1. TaCl₅* dissociation into TaCl₄* and Cl* on Si-terminated TaSi₂(10-12) with 13.8 preadsorbed H atoms per nm², 1.53 nm² cell: rev-vdW-DF2 (remark: the surface itself rearranges) dTS(Ta-Cl), breaking bond 3.85 Å, magnitude of the TS imaginary frequency with the slab atoms held fixed 13 1/cm, net Bader charge on the adsorbate in the activated complex -0.47 e, ZPE correction to the forward barrier 0.00 eV